First-principles data

Formula	Symmetry	System	Functional	Result	lab value
Ga₂S₂Te	I4₁md, tetragonal	-	SevenNet-l3i5 (machine-learned potential)	mean atomic volume 27 Å³ per atom	-
indium gallium aluminum nitride (In₃Ga₂AlN₆)	Cm, monoclinic	under +2.4% shear between [001] and [010]	GFN1-xTB (tight binding)	elastic strain energy 0.940 meV atom⁻¹; shearing stress (τ) 0.847 GPa	-
lanthanum iron oxide (LaFeO₃)	Pm3̄m, cubic	-	LDA	net spin moment 0.6 Bohr magnetons per atom	LaFeO3 (orthorhombic perovskite, Pnma): saturation moment per atom 0.0088 μB (single crystal, in a saturating field, weak ferromagnetic moment of canted antiferromagnet, bulk)
MgCoGeO₄	Imma, orthorhombic	biaxial ε_∥ = -0.5%, (010) plane	PBEsol	largest local spin magnetic moment μ_spin 2.300 μB; elastic strain energy 0.450 meV atom⁻¹; average in-plane stress (tensile positive) -1.461 GPa	-